{"compound": "AlW5", "space_group": "C2/m", "method": "HSE06 hybrid DFT", "remark": "without LO-TO splitting", "highest phonon wavenumber at q = 0 (without LO–TO splitting) [cm⁻¹]": 326}
{"compound": "Mg7Tl", "space_group": "No. 187", "method": "r2SCAN meta-GGA", "volume per atom [A^3/atom]": 22.5}
{"compound": "NbTiSe4", "space_group": "No. 65", "method": "OFR2", "volume per atom [A^3/atom]": 22.6}
{"compound": "Hf4TiAl3", "space_group": "No. 69", "method": "PBEsol+DMFT", "theoretical E_gap [eV]": 0.00}
{"compound": "Cs2KMoBrCl5", "space_group": "No. 107", "method": "SevenNet-l3i5 (machine-learned potential)", "volume per atom [A^3/atom]": 34.0}
{"compound": "CdS", "space_group": "No. 160", "system": "under uniaxial strain of -1.5% in the [1-100] direction", "method": "r2SCAN meta-GGA", "theoretical E_gap [eV]": 1.56, "expt.": "unstrained CdS (P63mc): band gap = 2.4 eV (295 K)"}
{"compound": "body-centered cubic Sn", "method": "r2SCAN+SOC", "theoretical E_gap [eV]": 0.00, "expt.": "Sn (α): band gap = 0.0 eV (300 K, direct)"}
{"compound": "SrPdSi2", "space_group": "No. 63", "method": "r2SCAN meta-GGA", "volume per atom [A^3/atom]": 20.1}